Simulation summary

When CH3CH2OH adsorbed on Ru(0001) precovered with 5.9 Cl per nm² (1.02 nm² cell) is calculated with rev-vdW-DF2, the Bader net charge Q_ads is 0.07 e, the Δφ on adsorption is -0.64 eV and the ω_max of the adsorbate (harmonic) is 3439 cm-1.